Calculated properties

* (10-10) Pt3Cu surface (R-3m, #166), slab thickness = 5.5 Å: N12 D(E) averaged from about 0.2 eV below to about 0.2 eV above E_F 1.508 states/eV per atom
* Ca2Sr6NiPd (Amm2, #38): MACE-MPA-0 (machine-learned potential) volume per atom 43.4 Å³ per atom